LiPN2 in I-42d by HSE06@PBE -> calculated lowest direct bandgap 5.988 eV
hexagonal LaPtGa in P-62m, hexagonal by rev-vdW-DF2 -> calculated energy band gap 0.00 eV
trigonal In6Te3Se2S in P3m1, trigonal by SCAN (remark: doubtful: it includes the strain energy of another functional's geometry) -> enthalpy of formation -0.51 eV/atom
trigonal MgCd3Zn2O6 in P3m1, trigonal, O_i^0 center, 36-atom cell by revPBE+D3(BJ) -> calculated largest spacing between adjacent energy levels near the Fermi level 0.404 eV, calculated E_gap (HOMO-LUMO) 0.404 eV
(001)-oriented tetragonal gamma-lithium aluminate surface, 4.7 Å film by HSE06@PBE -> electron affinity (EA) 2.24 eV
(100)-oriented tetragonal ordered Hf0.5Ti0.5O2 surface in I-4m2, tetragonal, 3.9 Å film by DFT-LDA -> IP 7.34 eV
orthorhombic ordered NiGe0.5Si0.5 in Pmn2_1, orthorhombic by DFT (PBEsol) -> enthalpy of formation -0.48 eV/atom
hexagonal KSr2AsI2 in P-6m2, hexagonal by GLLB-SC -> calculated lowest direct bandgap 2.754 eV
hexagonal ordered Ge0.75Si0.25 in P-6m2, hexagonal, P_Ge center (site 1 of 3), 1 in 24 by DFT-LDA -> calculated E_gap (HOMO-LUMO) 0.000 eV
monoclinic TiPt2NiSi4 in Pm, monoclinic, Al_Si center (site 3 of 4), 12.5% Al by DFT (PBE) -> unit cell dimension a 5.467 Å, b-axis lattice constant 3.557 Å, cell parameter along the c axis 6.132 Å, avg. dopant–NN distance (8 neighbors) 2.602 Å, ΔV_atom/V_atom 0.753 %
B6PN5 in P31m by r2SCAN meta-GGA -> calculated largest spacing between adjacent energy levels near the Fermi level 4.041 eV, calculated E_gap (HOMO-LUMO) 4.041 eV
Al5As2Sb3 in I-4m2, (100) surface, 4.2 Å film by LAK (remark: doubtful: it includes the strain energy of another functional's geometry) -> surface energy γ 0.58 J/m^2